According to r2SCAN+rVV10, benzaldehyde adsorbed on clean (110) surface of tungsten (1.13 nm² cell) has a shortest distance from the molecule's O to the surface's W of 1.97 Å, a shortest distance from the molecule's C to the surface's W of 2.17 Å, a largest O-C bond stretch on adsorption of 14 % and a net Bader charge of the adsorbed molecule of -1.85 e.